DFT results

[GGA-PBEsol] L12 PtFe3 (No. 221): theoretical band gap = 0.00 eV
[WC] Ti3MoN2 (No. 44) (remark: doubtful: it includes the strain energy of another functional's geometry): formation energy = -1.21 eV per atom